Simulation summary

1. bare Ru(0001) slab, bis(ethylcyclopentadienyl)ruthenium adsorbed on a full inhibitor layer of butanoic acid (bound by nPrCOOH → C4H7O2* + ½ H2; 6.3 per nm²), 1.57 nm² cell: rev-vdW-DF2//r2SCAN+rVV10 (remark: not checked against measurements) E_ads of the molecule (negative = bound) -0.50 eV
2. the gas-phase dissociative electron attachment e⁻ + Ru(CO)3(PF3) → Ru(CO)2(PF3)⁻ + CO: r2SCAN-D4//ωB97X-D3(BJ) (remark: not checked against measurements) 0 K thermochemical threshold energy -0.26 eV
3. gaseous YHEt2⁺, doublet, rearranged, cation of: diethylhydridoyttrium: ωB97X-D3(BJ) d_min(Y–H) 1.933 Å, d_min(Y–C) 2.226 Å
4. gas-phase reaction Ga(dmae) → Ga + dmae, dmae: 2-dimethylaminoethoxo: ωB97M(2)//PBE0-D3(BJ) (remark: not checked against measurements) bond strength as the dissociation enthalpy at T = 298 K 438.0 kJ/mol
5. amorphous indium-gallium oxide (2:1 In:Ga), In atom (bonded to 5 O; to 6 O without the defect; 2.60 Å from the defect) at an O vacancy holding one H (charge +1; as H on metal; the missing O was bonded to 3 In and 1 Ga; nearest metals In at 2.1 Å, Ga at 2.1 Å, In at 2.4 Å, In at 2.6 Å and In at 3.3 Å): LAK on r2SCAN geometries (remark: such values missed their lab check, which had only other elements; a learned potential made the glass) indium-115 quadrupolar coupling C_Q -206 MHz
6. amorphous multicomponent oxide with In, Ga and Zn cations in a mole ratio of 2:1:1, In atom (bonded to 4 O and 1 H; to 5 O without the defect; 2.07 Å from the defect) at an O vacancy holding one H (charge -1; as H on metal; the missing O was bonded to 3 In and 1 Ga; nearest metals In at 1.8 Å, In at 2.4 Å, Ga at 2.6 Å, In at 3.5 Å and In at 3.6 Å): r²SCAN (remark: such values missed their lab check, which had only other elements; a learned potential made the glass; it may ionize in a larger cell; metals trap two of the electrons, and in HSE06 such forms are almost never as stable as charge +1; includes a lasting rearrangement of the glass; the sign means little, as η is near 1) indium-115 quadrupolar coupling C_Q -309 MHz, quadrupolar asymmetry 0.91
7. AsHI⁻ formation by gas-phase elimination of atomic H from AsH₂I⁻: ωB97M-V//ωB97X-D3(BJ) (remark: not checked against measurements) reaction energy for dissociation at 0 K 2.50 eV
8. IrO(chd) adsorbed on Ir(111), chd: 1,3-cyclohexadiene: RPBE//rev-vdW-DF2 (remark: the same calculation in rev-vdW-DF2 missed its lab check) formation energy ΔEf with respect to solid iridium and gaseous CH₄, H₂O and H₂ 8.45 eV
9. NiCp adsorbed on Al/Ni-terminated NiAl(110) precovered with 2.1 I per nm², 0.94 nm² cell: optB88-vdW//rev-vdW-DF2 (remark: the same calculation in rev-vdW-DF2 missed its lab check on clean surfaces) formation energy (reference species: Ni(s), CH₄(g), H₂(g)) 4.79 eV, change in E_ads with respect to the pristine surface (positive = less strongly bound) -0.14 eV
10. zinc-blende BN, point defect V_N, charge +2, spin 1/2, about Td symmetry, nucleus: B with 4 N at 1.55 to 1.57 Å, 2.57 Å from the atom with the most spin, mean of 12 alike: HSE net spin within the atom's Voronoi cell 0.003 electrons, integrated s spin density inside the atomic PAW sphere 0.001 electrons, atomic p spin population ρp (PAW sphere) 0.001 electrons
11. the reaction CH3CH2C(O)CHCHCHCH* → CH3CH2C(O)CHCHCCH* + H* on Mo(110): optB88-vdW//rev-vdW-DF2 (remark: the same calculation in rev-vdW-DF2 missed its lab check) barrier height from the adsorbed reactant to the transition state 0.40 eV
12. gas-phase dissociative electron attachment e⁻ + AlMe2Et → AlMe2 + C2H5⁻: B2GP-PLYP-D3(BJ)//ωB97X-D3(BJ) (remark: not checked against measurements) 0 K thermochemical threshold energy 3.54 eV
13. aqueous Si(OH)₃-CH₂CH₂SiH₃ + HF reaction (Si-C cleavage, SiC or SiCO cluster model), 3 further explicit waters, etchant at 1 mol/L, an alternative to the lowest path found, associative path: LC-ωPBE-D3(BJ)/SMD//B3LYP-D4 (remark: this method missed its lab check) overall free-energy barrier ΔG‡ (25 °C, largest climb from the reactants or any earlier minimum) 169.7 kJ/mol
14. W (Im3̄m, #229), Nb on W's site at the ⟨100⟩ edge dislocation, Burgers vector ⟨100⟩, line along ⟨011⟩, glide plane (011), one defect per 8.9 Å of line: GGA-PBEsol dNN(Nb) in the bulk 2.74 Å, Löwdin charge of Nb in the bulk 0.08 e
15. w-Al₀.₇₅Sc₀.₂₅N with 6.25% Si and 2.08% compensating vacancies on the cation sublattice, (0001) film at -3% biaxial strain, one quasi-random Al32Sc12Si3N48 cell, single domain: r²SCAN (remark: not checked against measurements) stiffness tensor element c11 355 GPa, stiffness tensor element c12 171 GPa, stiffness tensor element c13 122 GPa, stiffness tensor element c33 316 GPa, stiffness tensor element c44 80 GPa
16. RuO₂⁻ + O dissociation channel of electron attachment to an isolated RuO₃ molecule: ωB97M-V//ωB97X-D3(BJ) (remark: not checked against measurements; unsure, as CCSD(T) disagrees) 0 K thermochemical threshold energy 1.61 eV
17. Be (P6₃/mmc, #194), cleavage on the (01-12) plane, cut between atomic planes 0.44 Å apart: r²SCAN bonds cut per unit area of the cleavage plane 83.3 per nm², elastic stiffness C′_33 (x′_3 along the plane normal) 362 GPa
18. the aqueous oxidation of the In-P bond of In(OH)2(H2O)-PH2 (a cluster model of InP) by Cl2, 3 further explicit waters, etchant at 1 mol/L, multistep oxidation: r2SCAN-D4/SMD//B3LYP-D4 (remark: this method missed its lab check; the change with temperature is unreliable; rough, as its top isn't a saddle; the metal has fewer neighbors than in many solids, so may react far more easily than its film; the metal may hold too few waters; ωB97M-V's barriers on metals are below measured ones) log₁₀(k_TST/s⁻¹) per bond (80 °C, [etchant] = 1 M) 9.6
19. dissociative ionization of gaseous SnCl₃(NiPr₂) by electron impact to give SnCl₃, rearranged NiPr₂⁺ and 2 outgoing electrons: B2GP-PLYP-D3(BJ)//ωB97X-D3(BJ) (remark: not checked against measurements) 0 K thermochemical threshold energy 7.66 eV
20. second intermediate in the aqueous cleavage of the Si-Si bond of SiH2(OH)-Si(SiH3)3 (a cluster model of silicon) by HF2⁻, 3 further explicit waters, etchant at 1 mol/L, associative path; at this point: with the bond broken and a new group on the center: B3LYP-D4/C-PCM Si–Si(leaving group) distance 4.764 Å, interatomic distance between Si and F in the new bond 1.630 Å, angle of the new bond relative to the bond to the leaving group 146 °
21. the Σ11 (332)[1-10] symmetric tilt grain boundary in fcc Ag: GGA-PBEsol (remark: the same calculation in r2SCAN missed its lab check) grain-boundary energy, γGB 0.530 J m⁻²
22. Si, nearest-neighbor Sn_Si–Nᵢ pair, charge +1, atom: Sn with 5 Si at 2.55 to 3.22 Å, part of the defect: HSE06 ΔSCF on r2SCAN geometries (remark: such values missed their lab check, which had only other elements; one k-point can split like atoms by about 0.3 eV) Sn 3d BE shift referenced to the tin-on-silicon defect with charge 0 0.66 eV
23. aqueous-phase scission of the germanium–oxygen bond in Ge(OGeH₃)(OH)₂-OGeH₃ (a molecular model for GeO₂) by the F⁻ ion, 3 further explicit waters, etchant at 1 mol/L, an alternative to the lowest path found, associative path: PBE0-D3(BJ)/SMD//B3LYP-D4 (remark: this method missed its lab check) overall free-energy barrier ΔG‡ (25 °C, largest climb from the reactants or any earlier minimum) 74.9 kJ/mol
24. O_S in free-standing puckered monolayer SnS: HSE (remark: depends on the cell's size; a lower bound, as the guest's own compounds aren't counted; not checked against measurements) E^f(q = 0) at the Sn-rich limit, O chemical potential set by gaseous O₂ -2.03 eV, E^f(q = 0) at the S-rich limit, O chemical potential set by gaseous O₂ -1.21 eV
25. intact In–O bond near the amorphous Al₂O₃/amorphous InGaZnO₄ interface, 2.0 Å into the amorphous InGaZnO4 from interface 1, total charge 0, reaction: In-O + NH3 → In-NH2 + H-O: RPBE + transition-state theory with a kT/h prefactor (remark: one path at one site in one model; the bonds that change differ from those named; an end point may not be fully relaxed; more than one step, with one saddle converged; not checked against measurements) log10(kf/s⁻¹) with zero-point energy correction at 125 °C 2.8, log10(kf/s⁻¹) with zero-point energy correction at 400 °C 7.2
26. gas-phase reaction PH3 + NH3 → PH2(NH2) + H2: r2SCAN-D4//PBE0-D3(BJ) (remark: not checked against measurements; the barrier from the reactants' complex may be much higher) single-step enthalpy of the transition state relative to separated reactants at 298 K 243.7 kJ/mol
27. amorphous InGaZnO4 of low density (5.24 g/cm³), O atom (bonded to 1 Ga and 2 Zn; 3.21 Å from the defect) at an O vacancy (charge 0; the missing O was bonded to 2 Ga and 1 Zn; nearest metals Ga at 1.6 Å, Ga at 1.7 Å, Zn at 2.6 Å, Ga at 3.3 Å and Zn at 3.5 Å): HSE06 on r2SCAN geometries (remark: such values missed their lab check; a learned potential made the glass) nuclear quadrupole coupling constant C_Q of ¹⁷O 4.68 MHz
28. La3Ni2B2N3 (I4/mmm), r2SCAN structure: r²SCAN ρλ along the a axis at constant λ 11.5 ×10⁻¹⁶ Ω m², ρλ along the c axis at constant λ 35.5 ×10⁻¹⁶ Ω m², constant-mean-free-path ρλ (harmonic mean over the three principal axes) 14.8 ×10⁻¹⁶ Ω m²
29. Ge (Fd-3m) with P on 1.85% of the Ge sites (8.1×10²⁰ cm⁻³), periodic array of neutral dopants, at the undoped r2SCAN lattice, no spin-orbit coupling, conduction band edge taken at L: r²SCAN (remark: not checked against measurements) energy of the Γ valley above the CBM (undoped) -0.062 eV, undoped-host conduction valley offset from the CBM at 0.81 along Γ→X 0.346 eV, shift in CB valley position relative to EC after doping, at 0.81 of the distance from the zone center to X 0.050 eV
30. elementary step cyclo[CH₂CH₂CH₂CH₂CH₂CH]* → cyclo[CH₂CH₂CH₂CH₂CHCH]* + H* on the Ni(111) surface: r2SCAN+rVV10//rev-vdW-DF2 (remark: not checked against measurements) energy of reaction with all species adsorbed separately -0.44 eV
31. the gas-phase reaction BF(OH)2 → BF(OH) + OH: PBE0-D3(BJ) R(B-O_LG) in the reactant, LG = leaving group 1.361 Å, summed Wiberg-Mayer bond order to the departing ligand 1.11, relaxed force constant of the dissociating bond 636 N/m, atoms-in-molecules (AIM) charge on the leaving ligand in the reactant -0.79 e, electronic dissociation energy to unrelaxed fragments 621 kJ/mol
32. a free-standing (-111) film of 5 cation layers cut from monoclinic (P21/c) Hf0.5Zr0.5O2, Hf and Zr in alternate planes, in-plane lattice relaxed, with areas as cut, bare: r2SCAN+rVV10 (remark: the same calculation in HSE06 missed its lab check; the k-mesh can miss a band edge) ionization energy from the bulk VBM averaged over both surfaces 7.21 eV